DFT results

individual Rh adatom on top of the second pseudomorphic Rh layer on Cu(111) by GGA-PBEsol (remark: the same calculation in r2SCAN+rVV10 missed its lab check on metal adatoms; the adatom is partly embedded, or the surface buckles under it; the added element's arrangement is assumed) => adatom adsorption energy, E_ads = E(slab+atom) − E(slab) − E(atom) -5.832 eV
single Mn atom adsorbed on the Rh(111) surface at a biaxial tensile strain of 3% by RPBE (remark: the same calculation in r2SCAN+rVV10 missed its lab check on metal adatoms) => adatom adsorption energy, E_ads = E(slab+atom) − E(slab) − E(atom) -3.132 eV
single yttrium atom on the TiN(111) surface capped by a full NH monolayer at the lattice sites of the next nitrogen layer by RPBE (remark: the same calculation in r2SCAN+rVV10 missed its lab check on metal adatoms; it has partly or wholly broken a bond of the surface; an idealized termination) => adatom adsorption energy, E_ads = E(slab+atom) − E(slab) − E(atom) -4.789 eV
a single Re adatom on Zn(0001) by RPBE (remark: the same calculation in r2SCAN+rVV10 missed its lab check on metal adatoms; functionals disagree on its spin) => adatom adsorption energy, E_ads = E(slab+atom) − E(slab) − E(atom) -2.908 eV
isolated Ni adatom on Ag(111) under 1.5% biaxial compressive strain by RPBE (remark: the same calculation in r2SCAN+rVV10 missed its lab check on metal adatoms) => adatom adsorption energy, E_ads = E(slab+atom) − E(slab) − E(atom) -2.012 eV
a single H adatom on bare wurtzite ZnO(10-10) by rev-vdW-DF2 (remark: not checked against measurements) => adatom adsorption energy, E_ads = E(slab+atom) − E(slab) − E(atom) -2.607 eV
Ga/H/Si(100)-(2×1) (single Ga adatom, one H per dimer atom) by r2SCAN+rVV10 (remark: this method missed its lab check on metal adatoms) => adatom adsorption energy, E_ads = E(slab+atom) − E(slab) − E(atom) -1.134 eV
a single Cl adatom on bare α-quartz SiO2(0001), closed by siloxane bridges by r2SCAN+rVV10 (remark: not checked against measurements) => adatom adsorption energy, E_ads = E(slab+atom) − E(slab) − E(atom) -0.216 eV
Ti/Nb(110) (single adatom) by r2SCAN+rVV10 (remark: this method missed its lab check on metal adatoms; functionals disagree on its spin) => adatom adsorption energy, E_ads = E(slab+atom) − E(slab) − E(atom) -4.190 eV
isolated N atom adsorbed on the basal plane of single-layer 1T-SnS₂ by GGA-PBEsol (remark: not checked against measurements; the adatom is metastable, as it's lower once it enters or rearranges the surface) => adatom adsorption energy, E_ads = E(slab+atom) − E(slab) − E(atom) -2.904 eV
one Ge adatom on H-terminated Ru(0001) with H in every fcc hollow by rev-vdW-DF2 (remark: not checked against measurements) => adatom adsorption energy, E_ads = E(slab+atom) − E(slab) − E(atom) -3.855 eV
Ti/Ir(100) (single adatom) by r2SCAN+rVV10 (remark: this method missed its lab check on metal adatoms) => adatom adsorption energy, E_ads = E(slab+atom) − E(slab) − E(atom) -7.280 eV